Simulation summary

Crystal	Space group	Case	Theory	Ionization potential (IP) [eV]
SrCaMgP₂(010) surface	Cmc2₁, no. 36	d_slab = 8.2 Å	HSE06	3.16